At the HSE06 level, the (11-20) surface of CdHg2ZnS4 [P3m1] (6.1 Å film) shows a calculated smallest direct gap of 2.441 eV. At the HSE06 level, a (11-20)-oriented trigonal Pb2CdSTe2 surface [P-3m1] (13.0 Å film) (remark: doubtful: the cells may differ in a second way, such as a distortion that only some of them made, so their differences needn't come from the stated change) shows a calculated smallest direct gap of 1.788 eV.